Computed values

compound	symmetry	case	theory	atomic volume [Å3/atom]
HfSi5C6	#146	+3% biaxial strain in the (0001) plane	BLYP	12.2